DFT results

Hf3Se2 in I4/mmm, +1% uniaxial strain along [110]; HSE06+D3(BJ) (remark: without LO-TO splitting); highest Γ-point phonon frequency: 218 1/cm
Ca3NBi in P6_3/mmc, No. 194, on the lattice of Ca3NSb; r2SCAN50; theoretical E_g^dir: 3.046 eV
PdSb2 in Pnnm, No. 58; PET-MAD-S 1.6 (machine-learned potential); bulk modulus: 81 GPa
LiAlSiSe4 in I-4; AM05; theoretical E_g^dir: 2.814 eV